## Rb2CuPo2 in Ibam, +1.5% biaxial strain in the (001) plane, other dimensions held
GGA-PBEsol results
N(E) within ~0.2 eV of EF: 0.869 states/eV per atom
strain energy per atom: 1.822 meV per atom
average in-plane stress (σxx + σyy)/2 (tensile > 0): 0.521 GPa

## MoRu2RhAl2 in P4mm
r2SCAN+rVV10 results
N(E) within ~0.2 eV of EF: 0.533 states/eV per atom

## tetragonal CuPt₆Zr in P4/mmm
PBEsol+SOC results
N(E) within ~0.2 eV of EF: 0.883 states/eV per atom

## monoclinic Nb₂Se₃ in P2₁/m, +3.6% biaxial strain in the (100) plane, other dimensions held
optB88-vdW results
N(E) within ~0.2 eV of EF: 0.566 states/eV per atom

## tetragonal CdAg₄Sc₅ in P4/mmm
LDA results
N(E) within ~0.2 eV of EF: 0.940 states/eV per atom

## trigonal NiPt₂PdGe₂ in P3m1, at 3 GPa
LAK results
N(E) within ~0.2 eV of EF: 0.354 states/eV per atom

## Fe2NiZnC in P4/mmm
r²SCAN results
N(E) within ~0.2 eV of EF: 0.519 states/eV per atom
spin polarization near the Fermi level: -43.03 %
highest spin moment of any atom: 2.334 μ_B

## MgV2Se4 in C2/m
GGA-PBEsol results
N(E) within ~0.2 eV of EF: 0.502 states/eV per atom

## cubic Ni₃MnS₄ in P-43m
LDA results
N(E) within ~0.2 eV of EF: 0.511 states/eV per atom

## A15 SnV₃, -1.5% biaxial strain in the (111) plane, other dimensions held
WC results
remark: doubtful: the average over energy may be far from the value at the Fermi level itself, and can even change the other way
N(E) within ~0.2 eV of EF: 1.579 states/eV per atom

## orthorhombic HgPb₂SeTe₂ in Imm2
vdW-DF-cx results
N(E) within ~0.2 eV of EF: 0.277 states/eV per atom

## tetragonal Ga₄RhLaSi₂ in P4/mmm
HSE results
N(E) within ~0.2 eV of EF: 0.253 states/eV per atom

## Mn2Ir2Co2GaSi in P-4m2
HISS results
N(E) within ~0.2 eV of EF: 0.331 states/eV per atom
spin polarization near the Fermi level: -16.21 %
highest spin moment of any atom: 4.043 μ_B

## monoclinic Zr₂PtSe₃Te₂S in Cm
LDA results
N(E) within ~0.2 eV of EF: 0.335 states/eV per atom

## orthorhombic SnCr₂Nb₆ in Imm2
rMS-RPBEl results
N(E) within ~0.2 eV of EF: 0.996 states/eV per atom

## tetragonal Cd₅TiSc₄ in P4/mmm
PBEsol+SOC results
N(E) within ~0.2 eV of EF: 1.045 states/eV per atom
highest spin moment of any atom: 0.682 μ_B
maximum magnitude of the site-projected orbital moment: 0.008 μ_B

## tetragonal InCuPd₂ in P4/mmm, +2% biaxial strain in the (110) plane, other dimensions held
WC results
N(E) within ~0.2 eV of EF: 0.222 states/eV per atom

## orthorhombic Pu in Fddd, +2.4% biaxial strain in the (010) plane
revTPSS results
N(E) within ~0.2 eV of EF: 2.150 states/eV per atom
mean Fermi velocity ⟨vF⟩: 2.391 10⁵ m/s

## orthorhombic CuCaO₂ in Cmmm, -3% biaxial strain in the (010) plane
HSE results
N(E) within ~0.2 eV of EF: 0.164 states/eV per atom
strain energy per atom: 20.46 meV per atom
average in-plane stress (σxx + σyy)/2 (tensile > 0): -9.702 GPa

## Al4NP2Sb in P3m1
HSE results
N(E) within ~0.2 eV of EF: 0.058 states/eV per atom

## hexagonal PbCuLa in P6₃mc, -0.75% biaxial strain in the (10-10) plane
r2SCAN+SOC results
N(E) within ~0.2 eV of EF: 0.186 states/eV per atom

## monoclinic In₂KAgO₂ in Cm
LAK results
N(E) within ~0.2 eV of EF: 0.260 states/eV per atom

## monoclinic In₄Al₂Sr₃ in C2/m
GGA-PBEsol results
N(E) within ~0.2 eV of EF: 0.405 states/eV per atom

## hexagonal NbTaC₂ in P-6m2, at 5 GPa
SCAN results
N(E) within ~0.2 eV of EF: 0.347 states/eV per atom
mean Fermi velocity ⟨vF⟩: 4.837 10⁵ m/s